Calculated properties

cesium potassium chloride (CsKCl2) in R-3m, no. 166 / r2SCAN+rVV10 / mean Bader charge (Cs): 0.85 e / mean Bader charge (K): 0.86 e / mean Bader charge (Cl): -0.85 e
Co3MnS4 in P-43m / r2SCAN / mean Bader charge (Co): 0.83 e / mean Bader charge (Mn): 1.02 e / mean Bader charge (S): -0.88 e